Within PW6B95-D3(BJ)//ωB97X-D3(BJ), the protonolysis reaction TaH2I3(g) + H2(g) → TaH3I2(g) + HI(g) (remark: the same calculation in ωB97M-V missed its lab check on activation energies; the saddle lies below the separated products) is found to have an enthalpy barrier at 298 K with respect to the free reactants on the singlet potential energy surface of 138.6 kJ mol⁻¹. the gas-phase ligand exchange SiHI2CH2CH3 + Zn(C2H5)2 → SiI2(CH2CH3)2 + ZnH(C2H5) was studied in PW6B95-D3(BJ)//ωB97X-D3(BJ) (remark: not checked against measurements), where its enthalpy barrier at 298 K with respect to the free reactants on the singlet potential energy surface equals 92.9 kJ mol⁻¹. Within PBE0-D3(BJ)//ωB97X-D3(BJ), the gas-phase ligand-exchange reaction SiH2ClCH3 + BH3 → SiH3Cl + BH2CH3 (remark: not checked against measurements) is found to have an enthalpy barrier at 298 K with respect to the free reactants on the singlet potential energy surface of 30.6 kJ mol⁻¹. Within ωB97M-V//ωB97X-D3(BJ), the gas-phase oxygen transfer Pt(acac)2 + N2O → PtO(acac)2 + N2 (acac: acetylacetonate) (remark: this method missed its lab check on activation energies; a far lower saddle may exist) is found to have an enthalpy barrier at 298 K with respect to the free reactants on the singlet potential energy surface of 191.5 kJ mol⁻¹. Within ωB97M-V//ωB97X-D3(BJ), the gas-phase reaction Mo(MeCp)(CO)(NO) + Si(CH3)(OSiH3)3 → Mo(Si(OSiH3)3)(MeCp)(CH3)(CO)(NO) (second reactant: a molecular model of a methyl; surface modeled: a low-k organosilicate) (remark: not checked against measurements; part of the path wasn't followed, so the barrier may be higher) is found to have an enthalpy barrier at 298 K with respect to the free reactants on the singlet potential energy surface of -12.7 kJ mol⁻¹. the protonolysis reaction SiBr2I2(g) + HI(g) → SiBrI3(g) + HBr(g) was studied in ωB97M-V//ωB97X-D3(BJ) (remark: this method missed its lab check on activation energies), where its enthalpy barrier at 298 K with respect to the free reactants on the singlet potential energy surface equals 175.9 kJ mol⁻¹. Within PBE0-D3(BJ)//ωB97X-D3(BJ), the MoO2F + SiCl3F abstraction channel of the gas-phase MoO2F2 + SiCl3 reaction (remark: the same calculation in ωB97M-V missed its lab check on activation energies) is found to have an enthalpy barrier at 298 K with respect to the free reactants on the doublet potential energy surface of 1.7 kJ mol⁻¹. Within r2SCAN-D4//ωB97X-D3(BJ), the gas-phase insertion RhH(CO)4 + GeH2 → Rh(GeH3)(CO)4 (remark: the same calculation in ωB97M-V missed its lab check on activation energies; a lower saddle may exist) is found to have an enthalpy barrier at 298 K with respect to the free reactants on the singlet potential energy surface of -79.4 kJ mol⁻¹. Within PBE0-D3(BJ)//ωB97X-D3(BJ), the gas-phase oxidative addition Ir[MeNC(Me)NMe](CO)2 + Si2H6 → Ir[MeNC(Me)NMe](SiH3)2(CO)2 (Me-amd: N,N'-dimethylacetamidinate) (remark: the same calculation in ωB97M-V missed its lab check on activation energies) is found to have an enthalpy barrier at 298 K with respect to the free reactants on the singlet potential energy surface of 31.9 kJ mol⁻¹. the protonolysis reaction BCl(CH3)2(g) + HCl(g) → BCl2CH3(g) + CH4(g) was studied in PW6B95-D3(BJ)//ωB97X-D3(BJ) (remark: the same calculation in ωB97M-V missed its lab check on activation energies), where its enthalpy barrier at 298 K with respect to the free reactants on the singlet potential energy surface equals 100.5 kJ mol⁻¹. Within ωB97M-V//ωB97X-D3(BJ), the gas-phase ligand exchange PtH2(MeCp)(CH3) + SiH4 → PtH3(MeCp) + SiH3CH3 (remark: not checked against measurements; a far lower saddle may exist) is found to have an enthalpy barrier at 298 K with respect to the free reactants on the singlet potential energy surface of 196.8 kJ mol⁻¹. Within ωB97M-V//ωB97X-D3(BJ), the addition channel of the gas-phase MoO2Br2 + H2S reaction leading to MoO(OH)(SH)Br2 (remark: not checked against measurements) is found to have an enthalpy barrier at 298 K with respect to the free reactants on the singlet potential energy surface of 93.4 kJ mol⁻¹. Within CCSD(T)//ωB97X-D3(BJ), the protonolysis reaction SiH3N(CH3)2(g) + (CH3)2NNH2(g) → SiH3NHN(CH3)2(g) + HN(CH3)2(g) (remark: the same calculation in ωB97M-V missed its lab check on activation energies) is found to have an enthalpy barrier at 298 K with respect to the free reactants on the singlet potential energy surface of 92.0 kJ mol⁻¹. the protolysis of Ta(C5H5)(CO)4 with CH3OH in the gas phase, yielding Ta(CH3O)(CO)4 + CpH was studied in r2SCAN-D4//ωB97X-D3(BJ) (remark: the same calculation in ωB97M-V missed its lab check on activation energies; the saddle lies below the separated products), where its enthalpy barrier at 298 K with respect to the free reactants on the singlet potential energy surface equals 84.9 kJ mol⁻¹. Within ωB97M-V//ωB97X-D3(BJ), the gas-phase oxidative addition IrCl(CO)3 + SiH2Cl2 → IrH(SiHCl2)Cl(CO)3 (remark: this method missed its lab check on activation energies) is found to have an enthalpy barrier at 298 K with respect to the free reactants on the singlet potential energy surface of 15.0 kJ mol⁻¹. Within r2SCAN-D4//ωB97X-D3(BJ), the gas-phase OA reaction Rh(C2H4)2(acac) + Si2H6 ⟶ Rh(C2H4)2(SiH3)2(acac) (acac: acetylacetonate) (remark: the same calculation in ωB97M-V missed its lab check on activation energies) is found to have an enthalpy barrier at 298 K with respect to the free reactants on the singlet potential energy surface of 48.3 kJ mol⁻¹.